DFT results

Task: estimate the PBE result for a (100) slab of monoclinic LiAg$_3$Cl$_4$ [C2/m, No. 12] (6.4 Å slab).
Answer: calculated electronic band gap 2.0 eV

Task: estimate the r2SCAN result for trigonal Si$_4$GeC$_3$ [P3m1, No. 156] (remark: doubtful: it includes the strain energy of another functional's geometry).
Answer: energy of mixing ΔE$_{mix}$ (reference states: SiC and SiGe, both in space group P63mc) 291.2 meV atom⁻¹

Task: estimate the PBEsol result for a (110) slab of cubic LiRuIn$_2$ [Fm$\bar{3}$m, No. 225] (9.1 Å slab).
Answer: N(E) within ~0.2 eV of E$_F$ 0.467 states/eV per atom

Q: What does SevenNet-0 (machine-learned potential) give for monoclinic MgCd$_4$HgSe$_3$S$_3$ [Cm, No. 8]?
A: The cell volume per atom is 28 A^3/atom.

Q: What does PBEsol give for a (010) slab of monoclinic SiSn [Cm, No. 8] (6.3-Å-thick slab passivated with hydrogen)?
A: The calculated lowest direct bandgap is 1.190 eV.

Q: What does PBE give for a (110) slab of orthorhombic Ru$_2$CoNi [Pmmm, No. 47] (8.4 Å slab)?
A: The magnetic moment is 0.4 μB per atom.

Task: estimate the PBE+D3(BJ) result for a 2D form of CdI2-type platinum dioxide (5-layer slab).
Answer: mean nearest-neighbor separation 2.045 Å, vertical height h between the lowest and highest atoms 18.70 Å and average spacing between adjacent layers 4.200 Å

Q: What does PET-MAD-S 1.6 (machine-learned potential) give for rhombohedral WSO$_6$ [R$\bar{3}$, No. 148] (remark: doubtful: the cell and its end members may not have kept one structure)?
A: The energy of mixing ΔE$_{mix}$ (reference states: WO$_3$ and SO$_3$, both in space group R$\bar{3}$c) is -82.95 meV atom⁻¹.

Q: What does PBE give for tetragonal titanium nitride [I4/mmm, No. 139] (ε$_{biaxial}$ = +2.25%, strain plane (001))?
A: The lattice parameter a is 3.071 Å and the c-axis length is 4.211 Å.

Task: estimate the PBEsol result for a (100) slab of monoclinic Hf$_4$ZrC$_5$ [C2/m, No. 12] (4.7 Å slab).
Answer: surface energy 4.4 J m-2

Q: What does LDA give for ε-titanium monoxide (remark: doubtful: it includes the strain energy of another functional's geometry)?
A: The enthalpy of formation is -3.0 eV per atom.
Experimentally, TiO (cubic, Fm-3m) has a formation enthalpy of -519.7 kJ/mol (298 K).

Q: What does LDA give for a 2D form of TaMoS$_4$?
A: The N(E) within ~0.4 eV of E$_F$ is 0.489 states/eV per atom.

Q: What does PBE give for a (0001) slab of hexagonal MnZn$_3$ [P6$_3$/mmc, No. 194] (6.5 Å slab)?
A: The maximum site-projected spin moment is 3.735 μ_B.

Task: estimate the PBE+D3(BJ) result for monoclinic Sn$_3$SiS$_8$ [C2/m, No. 12].
Answer: average spacing between adjacent layers 5.786 Å

Q: What does r2SCAN give for cubic BaCa$_3$Ti$_4$O$_{12}$ [Im$\bar{3}$m, No. 229] (remark: doubtful)?
A: The hole effective mass (harmonic mean over directions) is 1.174 mₑ.

Q: What does SevenNet-l3i5+D3(BJ) (machine-learned potential) give for the (11-20) surface of MgZnO2 [R-3m] (7.5 Å film)?
A: The surface energy is 2.1 J m-2.

Q: What does r2SCANh give for rhombohedral Al$_4$P$_3$As [R3m, No. 160]?
A: The calculated electronic band gap is 2.1 eV.

Q: What does PBE give for trigonal WMoN$_2$ [P3m1, No. 156]?
A: The lattice parameter a is 5.744 Å and the c-axis length is 5.721 Å.

Q: What does MACE-MPA-0 (machine-learned potential) give for the neutral point defect $\mathrm{v_{Ge}}$ (next to 3 Ge and 1 Sn) in orthorhombic SnGe$_3$ [Fmm2, No. 42] (32-atom supercell, Sn-rich conditions) (remark: doubtful: a label or description may not fit the structure that was computed)?
A: The E$_{form}$ is 1.1 eV.

Q: What does LDA give for CsRbBa2I6 [Pmn21]?
A: The calculated electronic band gap is 3.5 eV.

Task: estimate the PBE result for the (100) surface of Ag2CuSn [Pmn21] (9.2 Å film) (remark: doubtful: it includes the strain energy of another functional's geometry).
Answer: surface energy 0.5 J m-2

Q: What does PBEsol give for orthorhombic Mg$_2$Bi$_3$SbO$_{12}$ [Cmm2, No. 35]?
A: The Voigt–Reuss–Hill shear modulus is 68.76 GPa, the Hill-averaged Young's modulus is 177.5 GPa, the maximum phonon frequency at Γ (simulation cell) is 684.3 cm^-1, the energy of mixing ΔE$_{mix}$ (reference states: MgBi$_2$O$_6$ and MgSb$_2$O$_6$, both in space group P42/mnm) is 3.049 meV atom⁻¹, the isotropic Poisson ratio (VRH) is 0.291 and the longitudinal sound speed in the polycrystalline material is 5.640 km/s.

Q: What does HSE06@PBE give for a (100) slab of monoclinic Ag$_2$AlGaAs$_2$I$_2$ [C2, No. 5] (6.1 Å slab)?
A: The calculated lowest direct bandgap is 2.108 eV.

Task: estimate the HSE06@PBE result for a 2D form of monoclinic MoWSe$_4$ [C2/m, No. 12] (2-layer slab).
Answer: E$_{vac}$ − E$_{CBM}$ 3.5 eV

Task: estimate the PET-OMat-S (machine-learned potential) result for the (010) surface of Ge2STe [Cm] (4.0 Å film).
Answer: surface energy 0.2 J m-2

Task: estimate the PBE result for fcc iridium.
Answer: N(E) within ~0.4 eV of E$_F$ 0.900 states/eV per atom

Task: estimate the PBEsol result for the neutral point defect $\mathrm{v_{Al}}$ (5-fold site) in tetragonal SrAl$_4$ [I4/mmm, No. 139] (45-atom supercell, Al-rich conditions) (remark: doubtful).
Answer: E$_{form}$ 0.9 eV

Task: estimate the PBE result for orthorhombic Zr$_2$PbSi [Pmn2$_1$, No. 31].
Answer: min. optical phonon freq. at Γ (imag. as negative) 56.13 cm^-1

Task: estimate the r2SCAN result for the (110) surface of Ca3CdO4 [P4/mmm] (11.9 Å film) (remark: doubtful: it includes the strain energy of another functional's geometry).
Answer: surface energy 0.8 J m-2

Task: estimate the PBE+D3 result for a 2D form of α-tin monoxide [P4/nmm, No. 129] (thickness 1 layer).
Answer: ionization energy 5.4 eV
Experimentally, SnO (P4/nmm) has an ionisation energy of 4.65 eV (film, p-type, measured in air, photoelectron spectroscopy in air).

Task: estimate the r2SCAN result for the (001) surface of YP [Fm-3m] (8.4 Å film) (remark: doubtful).
Answer: N(E) within ~0.2 eV of E$_F$ 0.032 states/eV per atom

Q: What does LDA give for the point defect $\mathrm{Mo_{W}}$ in hexagonal TaWSe$_4$ [P$\bar{6}$m2, No. 187] (1/4 substitution) (remark: doubtful: it includes the strain energy of another functional's geometry)?
A: The substitutional energy is -0.5 eV.